Q: What does LAK on r²SCAN geometries give for an O atom (bonded to 2 In, 1 Ga and 1 Zn; to 1 In, 1 Ga and 1 Zn without the defect; 3.23 Å from the defect) at interstitial H (charge -1; as a hydroxyl; nearest metals In at 2.6 Å, In at 2.6 Å, In at 2.6 Å, Ga at 2.7 Å and Zn at 2.9 Å) in amorphous In-Ga-Zn oxide (In:Ga:Zn = 5:1:6) (remark: such values missed their lab check; a learned potential made the glass; it may ionize in a larger cell; metals trap two of the electrons, and in HSE06 such forms are almost never as stable as charge +1; includes a lasting rearrangement of the glass)?
A: The quadrupole coupling C_Q of ¹⁷O is 2.30 MHz.

Q: What does r²SCAN+rVV10//rev-vdW-DF2 give for SiFI2 on Si/Ti-terminated Ti5Si3(0001) (remark: the same calculation in rev-vdW-DF2 missed its lab check; run without spin, with rev-vdW-DF2's change with spin added; the program warned about an electronic state)?
A: The formation energy (against HF(g), SiH4(g), HI(g) and H2(g)) is -5.60 eV.

Q: What does r2SCAN give for a recoil event initiated on the antimony sublattice of Sb$_{2}$Te$_{3}$ (tetradymite structure, recoiling atom with 6 Te bonds, 140-atom supercell, 0 K, at the r2SCAN+rVV10 lattice, about 3° off the direction of one bond, heading into that neighbour, 3° from the nearest bond, 54° from the c axis, trajectory line 0.1 Å from the Te atom 3.0 Å ahead, single trajectory, PKA energy 14.3 eV) (remark: not checked against measurements)?
A: The potential energy over the perfect crystal's (at the trajectory's highest frame) is 10.26 eV.

Task: estimate the r²SCAN ΔSCF on r²SCAN+rVV10 geometries result for a surface O atom (bonded to H and Ga, and to Ga of the adsorbate; donating an H bond to O; 0.5 Å below the adsorbate-free surface's top heavy atom; one of 2 alike) beside the adsorbed product of the step O-H* + O-GaMe2* → (O)2GaMe* + CH4 (earlier: GaMe3 binds at O-H and loses Me as CH4) on hydroxyl-terminated beta-Ga$_{2}$O$_{3}$ (010) surface carrying 5.8 OH/nm² at terminal sites and 5.8 OH/nm² at bridging sites (coverage = 0.73/nm2) (remark: its lab check passed, but had no case like this; the product may have lower forms).
Answer: core-level O 1s binding energy (from the vacuum level of the adsorbate-free surface, calibrated to one measured line) 536.41 eV, core-level O 1s binding-energy shift (relative to the substrate's own line) 0.67 eV, initial-state part of the O 1s shift (relative to the substrate's own line) -0.13 eV and final-state (screening) part of the O 1s shift (relative to the substrate's own line) 0.80 eV

Task: estimate the DD-r²SCAN result for the O$_\text{P}$–Cd$_\text{Ga}$ center in zinc blende GaP (F-43m, cubic) (ground-state configuration in each charge state) (remark: not checked against measurements).
Answer: lowest principal value of the elastic dipole (positive if it expands the crystal) (charge 0) -5.8 eV, middle principal value of the elastic dipole (positive if it expands the crystal) (charge 0) -5.8 eV and highest principal value of the elastic dipole (positive if it expands the crystal) (charge 0) -3.1 eV

Q: What does PBEsol on HSE06 geometries give for the F$_\text{i}$–Be$_\text{Si}$ center in 4H-SiC (P6$_{3}$mc, hexagonal) (4H polytype, charge 0, spin 1/2, on the hexagonal site of Si, about Cs symmetry, nucleus: Si with 4 C at 1.84 to 1.89 Å, 1.84 Å from the atom with the most spin)?
A: The net spin on the atom (in its Voronoi cell) is 0.014 electrons.

Q: What does optB88-vdW//rev-vdW-DF2 give for the elementary step HCOOH* → HCOO* + H* on the Ru(0001) surface precovered by 3.1 Me-amd nm⁻² (1.59 nm² cell, Me-amd: N,N'-dimethylacetamidinate) (remark: the same calculation in rev-vdW-DF2 missed its lab check on clean surfaces' barriers; any barrier to entering the layer is left out)?
A: The energy of the transition state relative to the gas-phase reactant is -0.43 eV.

Q: What does r²SCAN with a full core hole give for an O atom (neighbours Ga at 1.82 Å (which has 4 O), Ga at 1.83 Å (4 O), Zn at 2.11 Å (5 O); 2.65 Å from the defect) at an O vacancy (charge +2; the missing O was bonded to 3 Ga; nearest metals Ga at 2.3 Å, Ga at 2.3 Å, Ga at 2.6 Å, Ga at 2.8 Å and Ga at 3.5 Å) in amorphous Ga-Zn-O with Ga:Zn = 5:1 (remark: such values missed their lab check; a learned potential made the glass)?
A: The shift of the onset of the O K-edge absorption (relative to the same atom without the defect) is -0.69 eV and the shift of the centroid of the O K-edge absorption (relative to the same atom without the defect) is 0.11 eV.

Task: estimate the BEEF-vdW on rev-vdW-DF2 geometries result for an ordered monolayer of the carboxylic acid C11H5F17O2 (R-COOH → RCOO* + ½ H2, R = 1H,1H,2H,2H-perfluorodecyl) on clean Al(111) (areal density 2.42 nm⁻², 1-molecule supercell) (remark: not checked against measurements; a thicker slab binds a little more weakly).
Answer: reaction energy per molecule (from the uncoated surface and the gas, negative if favourable) -2.43 eV

Q: What does r²SCAN molecular dynamics give for one impact of a neutral 25 eV Ar atom on (101) face of low-cristobalite SiO$_{2}$ carrying 4.9 Cl atoms per nm² (0° off-normal, 0 K slab, initial line of flight 1.52 Å from Cl (1.5 Å above z = 0) and 1.48 Å from Si (0.5 Å below), depth z positive into the slab from the outermost host atom) (remark: one trajectory, not a mean)?
A: The kinetic energy of the slab (at 34 fs) is 6.33 eV, the kinetic energy of the slab (at 42 fs) is 8.19 eV, the kinetic energy of the slab (at 58.5 fs) is 7.21 eV, the kinetic energy of the slab (at 83.8 fs) is 7.50 eV, the kinetic energy of the slab (at 115.4 fs) is 7.28 eV and the kinetic energy of the slab (at 198.5 fs) is 9.08 eV.

Q: What does ωB97M-V//r²SCAN+rVV10 give for the reaction SiH4(g) → SiH3* + H* (dissociative adsorption; SiH3 goes to the Ga atom and H to the Sb atom) at two bonded surface atoms (bare Ga and bare Sb) on clean GaSb(110) surface (1.58 nm² supercell) (remark: not checked against measurements)?
A: The adsorption energy before reaction (negative if bound) is -0.37 eV, the reaction energy (from the separated reactants to the product) is 0.18 eV and the reaction energy (from the separated reactants to the product, at the best site found) is -0.55 eV.

Task: estimate the r²SCAN+rVV10//rev-vdW-DF2 result for the reaction Ti(CH3)2Cp2* → Ti(CH2)(CH3)Cp2* + H* on N/Ti-terminated TiN(100) (remark: the same calculation in rev-vdW-DF2 missed its lab check).
Answer: activation barrier from the adsorbed reactant 1.22 eV and energy of the transition state relative to the gas-phase reactant 0.14 eV

Task: estimate the r²SCAN molecular dynamics result for the recoil ejection of Si(OH) from the surface of Si0.5Ge0.5(100), with OH on each dimer's Si and H on its Ge, on alternate sides of the row (kick along the outward normal to the group Si(OH) as a whole, which has 3 Si-Ge bonds to the surface and whose Si lies 2.10 Å below the highest atom, 1.22 nm² cell at 0 K, one trajectory after a recoil of 7.605 eV).
Answer: greatest force pulling the Si(OH) back 4.28 eV/Å, rise of the Si(OH) at the greatest force 1.08 Å, angle of its flight from the normal (as the Si(OH) comes clear) 32 degrees, kinetic energy of its lateral motion (as the Si(OH) comes clear) 0.27 eV, kinetic energy of its rotation and vibration (as the Si(OH) comes clear) 0.16 eV and kinetic energy of the slab (as the Si(OH) comes clear) 0.54 eV

Task: estimate the LAK on r²SCAN geometries result for an In atom (bonded to 5 O and 1 H; to 6 O without the defect; 2.00 Å from the defect) at an O vacancy with one H 2.6 Å away (charge -1; as H on metal; the missing O was bonded to 3 In and 1 Ga; the metals nearest to the vacant site are In at 1.7 Å, Ga at 2.2 Å, In at 2.2 Å, Ga at 2.5 Å and Ga at 3.5 Å) in amorphous In-Ga-O with In:Ga = 2:1 (remark: such values missed their lab check, which had only other elements; a learned potential made the glass; metals trap two of the electrons, and in HSE06 such forms are almost never as stable as charge +1).
Answer: quadrupole coupling C_Q of ¹¹⁵In 258 MHz

Task: estimate the r²SCAN+rVV10 result for the band of the rock of CH3 bonded to Si (the highest in wavenumber of 3 such; 3 modes per cell) at the reacting site before the step SiMe3* → SiMe2* + Me* (earlier: SiMe3(NMe2) dissociates at its bond to NMe2) on bare Ir(111) (1.0 nm² cell) (remark: such values missed their lab check in r2SCAN+rVV10).
Answer: harmonic wavenumber (intensity-weighted mean) 822 cm-1 and harmonic wavenumber with D in place of H 678 cm-1

Task: estimate the HSE06 result for Hf on Al's site next to a vacancy of Al in alpha-Al2O3 (R-3c) (charge +2, spin 2, about C1 symmetry, nucleus: O with 3 Al at 1.84 to 2.01 Å, 3.07 Å from the atom with the most spin) (remark: the ground state is unsure).
Answer: principal ¹⁷O hyperfine value (smallest in size) 15.9 MHz, principal ¹⁷O hyperfine value (middle in size) 16.1 MHz, principal ¹⁷O hyperfine value (largest in size) -68.6 MHz and core-polarization part of the isotropic ¹⁷O hyperfine coupling 23.7 MHz

Q: What does PBEsol on rescaled r²SCAN geometries give for F bound to the N vacancy in VN (P-6m2, hexagonal) (6 V and 8 N around the fluorine atom) (remark: not checked against measurements)?
A: The binding energy of interstitial F to the vacancy (positive if they attract, without zero-point energy) is 5.54 eV and the binding energy of interstitial F to the vacancy (positive if they attract, with zero-point energy from r2SCAN) is 5.60 eV.

Task: estimate the r²SCAN ΔSCF on r²SCAN+rVV10 geometries result for an N atom (bonded to 2 C and Ti, and to Zr of the surface; N-C 1.47 Å, N-Ti 2.05 Å, N-surface Zr 2.38 Å) of intact adsorbed Ti(NMe2)4 on hydroxylated (-111) surface of monoclinic ZrO$_{2}$ with 4.5 bridging OH groups per nm² (coverage = 0.75/nm2) (remark: not checked against measurements; a bond of the surface opens).
Answer: core-level N 1s binding-energy shift (relative to N bonded to 2 C and Ti in gaseous Ti(NMe2)4) -0.30 eV, initial-state part of the N 1s shift (relative to N bonded to 2 C and Ti in gaseous Ti(NMe2)4) 0.79 eV and final-state (screening) part of the N 1s shift (relative to N bonded to 2 C and Ti in gaseous Ti(NMe2)4) -1.09 eV

Task: estimate the BEEF-vdW on rev-vdW-DF2 geometries result for an ordered monolayer of the thiol C11H24OS (R-SH → RS* + ½ H2, R = 11-hydroxyundecyl) on clean RuAl(110) (areal density 5.32 nm⁻², 2-molecule supercell) (remark: this kind of calculation missed its lab check; r2SCAN+rVV10's magnetism here may be an artefact; such changes were mostly too negative).
Answer: change in work function on coating -0.02 eV

Task: estimate the optB88-vdW//rev-vdW-DF2 result for the dissociation of adsorbed CH$_{3}$CH(CH$_{3}$)OH to adsorbed CH$_{3}$C(CH$_{3}$)OH and H on Mo(110) with 2.3 preadsorbed acetylacetonate ligands per nm² (1.75 nm² cell, acac: acetylacetonate) (remark: the same calculation in rev-vdW-DF2 missed its lab check on clean surfaces' barriers; the layer has a lower arrangement that the search missed; the barrier may be too high, as the path starts above the reactants' lowest state; the clean surface's cell may differ in width).
Answer: energy of the transition state less that on the clean surface, both relative to the gas 0.93 eV

Q: What does harmonic transition-state theory on optB88-vdW//rev-vdW-DF2 give for the reaction Me-amd* → CH3NC(CH3)NCH2* + H* on Al/Cu-terminated η2-CuAl(001) (axes b < c < a) (Me-amd: N,N'-dimethylacetamidinate) (remark: the same calculation in rev-vdW-DF2 missed its lab check on barriers)?
A: The log10 of the forward rate constant in s⁻¹ (200 °C) is -4.2, the log10 of the forward rate constant in s⁻¹ (300 °C) is -1.2, the log10 of the forward rate constant in s⁻¹ (400 °C) is 0.8 and the log10 of the backward rate constant in s⁻¹ (300 °C, per site at unit coverages) is -1.3.

Q: What does PBEsol on HSE06 geometries give for the V$_\text{As}$–C$_\text{As}$ center in ZB GaAs (charge -1, spin 1/2, about C1 symmetry, nucleus: As with 4 Ga at 2.44 to 2.49 Å, 2.49 Å from the atom with the most spin) (remark: this charge is never the stable one)?
A: The quadrupole coupling eQVzz/h of ⁷⁵As is 26.1 MHz and the net spin on the atom (in its Voronoi cell) is 0.053 electrons.

Q: What does HSE06 give for the SiO$_{2}$/4H-SiC(1-100) interface with one nearby C atom replaced by Si (in 4H-SiC, 1.0 Å from interface 2, site coordinated by 4 Si) (remark: one site in one model; its rebonding leaves an atom further out short of a bond; this method missed its lab check)?
A: The effective correlation energy U (charge +1) is 0.45 eV.

Q: What does r2SCAN give for an O atom (bonded to 2 Ga and 1 Zn; 3.35 Å from the defect) at an O vacancy (charge +2; the missing O was bonded to 2 Ga and 1 Zn; nearest metals Zn at 2.6 Å, Ga at 2.9 Å, Ga at 3.0 Å, Zn at 3.1 Å and Zn at 3.2 Å) in amorphous 1:1:2 indium-gallium-zinc oxide (remark: such values missed their lab check; a learned potential made the glass; includes a lasting rearrangement of the glass)?
A: The quadrupole coupling C_Q of ¹⁷O is 5.62 MHz and the field-gradient asymmetry η is 0.34.

Task: estimate the r²SCAN+rVV10 result for La-doped polar orthorhombic Hf$_{0.5}$Zr$_{0.5}$O$_{2}$ (Pca2₁) with La on 12.5% of cation sites and charge-compensating vacancies on 3.12% of O sites (uniform cation-plane-crossing switching path through Pbcm (oxygen crosses), (001) film, ε$_{biax}$ = +2%, one quasirandom Hf$_{14}$Zr$_{14}$La$_{4}$O$_{62}$ cell) (remark: the polar phase is strongly distorted; includes an atom's hop to another site).
Answer: volume per cation site (at the transition state) 35.16 Å³ and calculated band gap (at the transition state) 3.57 eV

Task: estimate the transition-state theory on rev-vdW-DF2//r²SCAN+rVV10 result for the reaction SiH3Cl(g) → SiH2Cl* + H* (dissociative adsorption; SiH2Cl goes to the Ge rest atom and H to the Ge adatom) at an adatom and the nearest rest atom (bare Ge and bare Ge) on unpassivated Ge(111)-2×2 surface with germanium adatoms (1.66 nm² supercell) (remark: r2SCAN+rVV10 missed its lab check on barriers).
Answer: log10 of the rate of crossing the barrier in s⁻¹ (from the gas at 1 Torr, per free site, 300 °C) -2.4, log10 of the rate of crossing the barrier in s⁻¹ (from the gas at 1 Torr, per free site, 400 °C) -1.8, log10 of the rate of crossing the barrier in s⁻¹ (from the gas at 1 Torr, per free site, 500 °C) -1.4, log10 of the rate constant of crossing the barrier in s⁻¹ (from the adsorbed state, 300 °C) 5.0, log10 of the rate constant of crossing the barrier in s⁻¹ (from the adsorbed state, 400 °C) 5.9 and log10 of the rate constant of crossing the barrier in s⁻¹ (from the adsorbed state, 500 °C) 6.5

Task: estimate the r2SCAN result for an In atom (bonded to 6 O; 3.90 Å from the defect) at interstitial H (charge +1; as a hydroxyl; nearest metals Zn at 2.5 Å, In at 2.5 Å, In at 2.8 Å, In at 2.9 Å and Ga at 2.9 Å) in amorphous 3:1:2 indium-gallium-zinc oxide (remark: not checked against measurements; a learned potential made the glass; without the cell's charged background, about 0.2 eV higher per unit of positive charge; with the core hole its sign may differ).
Answer: initial-state In 1s binding-energy shift (relative to its element's mean in the defect-free film) -0.01 eV and initial-state In 1s binding-energy shift (relative to the same atom without the defect) 0.14 eV

Task: estimate the r2SCAN result for the Au$_\text{Zn}$ defect in cubic ZnSe (total spin moment of 2 μB in the +1 charge state and 1 μB in the 0 charge state) (remark: such barriers missed their lab check, and real ones can be far lower).
Answer: classical capture barrier from the configuration-coordinate curves (hole capture at charge 0) 0.01 eV

Q: What does PBEsol on r²SCAN geometries give for Zn on C's site in V2AlC (P63/mmc) (remark: not checked against measurements)?
A: The solution energy (against bulk Zn and diamond) is 5.86 eV.

Task: estimate the r²SCAN ΔSCF result for the Li$_\text{i}$–Sr$_\text{Hf}$ center in m-HfO$_{2}$ (charge -1, atom: O with 1 Li at 1.92 Å, 3 Hf at 2.15 to 2.24 Å and 1 Sr at 2.51 Å, 1.9 Å from the defect) (remark: such values missed their lab check).
Answer: core-level O 1s binding-energy shift (relative to the same site in the perfect crystal) -0.49 eV, core-level O 1s binding-energy shift (relative to the mean over O's sites in the perfect crystal) -0.24 eV, initial-state part of the O 1s shift (relative to the same site in the perfect crystal) -0.50 eV and final-state (screening) part of the O 1s shift (relative to the same site in the perfect crystal) 0.01 eV

Task: estimate the r²SCAN+rVV10 result for the etch step (*Si)2(*SiI)SiI + HCl(g) → (*Si)2SiICl + *SiHI (HCl breaking the Si-Si dimer bond) on iodine-passivated Si(100)-2×1 surface with one iodine atom on each dimer atom (cell area 1.18 nm²) (remark: includes the strain of a crowded layer; its k-points omit Γ, so the gap may be too wide).
Answer: highest occupied level of the slab (before the step, relative to vacuum) -5.53 eV and lowest unoccupied level of the slab (before the step, relative to vacuum) -4.13 eV

Q: What does r2SCAN give for the Li$_\text{i}$ defect in B$_{4}$C (Cm, monoclinic) (remark: this charge state isn't settled)?
A: The Bader charge of the Li atom (defect charge -1) is 0.84 e.